compound & space group & method & result \\
\hline
LaMgCu & P-62m & r²SCAN & formation energy -0.16 eV/atom \\
Bi2O2BrCl3 & #8 & r²SCAN+rVV10 & formation energy -1.13 eV/atom \\
Y2CBr2 & #166 & derived from a calculation of effective masses (r²SCAN on HSE06+D3's structure, without spin-orbit coupling) & limited electron density-of-states effective mass (r2SCAN) 1.22 m0 \\
LiPdZnIn & #216 & r²SCAN & room-temperature resistivity 7.0 μΩ·cm \\